crystal & symmetry & theory & energy of formation [eV per atom] & expt. \\
\hline
HfSiO4 & Cmmm & r2SCAN & -3.13 & HfSiO4 (hafnon (zircon structure), I41/amd): formation enthalpy = -2050.6 kJ/mol (298 K, drop solution calorimetry) \\